{"compound": "Cl₆InNiRb(112̄0) surface", "space_group": "P312, no. 149", "system": "film thickness 9.5 Å", "method": "r2SCAN+rVV10", "EA [eV]": 5.0}
{"compound": "GdKNaO₅Ta(100) surface", "space_group": "P4/nmm, no. 129", "system": "film thickness 8.5 Å", "method": "r2SCAN", "EA [eV]": 0.9}